Calculated properties

hybrid DFT (HSE06) run on monoclinic hafnium oxide, vacancy–tin complex (Vac_Hf–Sn_Hf) (remark: the host may rearrange around Sn_Hf–v_Hf(0); Sn_Hf–v_Hf can rearrange into a lower defect) finished: total spin moment for q = 0 = 2 Bohr magnetons